Simulation summary

DFT (r2SCAN) gives Pt₂La₅ [C2/c, monoclinic] a formation energy of -0.8 eV per atom. vdW-DF-cx predicts that Au₂BaF₁₂ [P-4m2, tetragonal] has a formation energy of -1.6 eV per atom. DFT (PBEsol) predicts that ordered Sr₀.₅Ca₀.₅Si₀.₇₅Ge₀.₂₅N [Pm, monoclinic] has a formation energy of -0.8 eV per atom. DFT (PBEsol) gives CrRh2 [I4/mmm] a formation energy of -0.1 eV per atom.